Q: What does r2SCAN+rVV10 give for the reaction Ru(EtCp)2 → C14H17Ru* + H* (by C-H scission; Ru(EtCp)2 = bis(ethylcyclopentadienyl)ruthenium) at a full inhibitor layer of butyl(dimethylamino)dimethylsilane (bound by SiMe2(nBu)(NMe2) → SiC8H20N* + ½ H2; 1.3 per nm²), less one molecule per cell, on bare copper(111) (1.48 nm² cell) (remark: an unconfirmed saddle; the inhibitors move aside, over an unknown barrier)?
A: The Bader charge on the reacting Cu atom in the transition state is 0.19 e, the Bader charge on the reacting C atom in the transition state is -0.35 e and the Bader charge on the reacting H atom in the transition state is -0.15 e.